DFT results

Q: What does HSE give for a slab cut parallel to the (11-20) plane of Zr3O (thickness ~11 Å, Ti replacing the outermost Zr atoms) (remark: doubtful)?
A: The workfunction is 3.0 eV.

Q: What does r2SCAN+SOC give for the (0 1 0) surface plane of orthorhombic Y6RuRh5 (Cmmm) (21.5 Å thick film)?
A: The workfunction is 3.6 eV.